Simulation summary

Task: estimate the PET-MAD-S 1.6 (machine-learned potential) result for Ba2Zn2AsSbF2 (P4mm) (remark: without LO-TO splitting).
Answer: highest Γ-point phonon frequency 254 1/cm

Q: What does r²SCAN give for Co2PtPd (Pmmm) (remark: without LO-TO splitting)?
A: The highest Γ-point phonon frequency is 229 1/cm.